Task: estimate the B3LYP-D4/C-PCM with no outer waters result for aqueous-phase [Sn(C2O4)2(H2O)2] (octahedral, singlet, ligand bound by 4 carboxyl O; ligand, in any protonation state: oxalate).
Answer: harmonic frequency of the highest-energy normal mode 3746 cm-1

Q: What does B3LYP-D4/C-PCM with no outer waters give for the [Zn(C2H2N3)(C2H3N3)(H2O)4]⁺ cation in water (octahedral, singlet, ligand bound by 2 ring N, protonated at ring N; ligand, in any protonation state: 1,2,4-triazole)?
A: The harmonic frequency of the highest-energy normal mode is 3830 cm-1.

Q: What does B3LYP-D4/C-PCM with no outer waters give for [Al(C6H4O2)3]3− in water (octahedral, singlet, ligand bound by 6 phenolic O; ligand, in any protonation state: catecholate)?
A: The harmonic frequency of the highest-energy normal mode is 3181 cm-1.

Task: estimate the B3LYP-D4/C-PCM with no outer waters result for aqueous-phase [WO2(H3SiO4)2(OH)]− (distorted trigonal bipyramidal, singlet, ligand bound by 2 O, protonated at O ×6; ligand, in any protonation state: silicate).
Answer: harmonic frequency of the highest-energy normal mode 3815 cm-1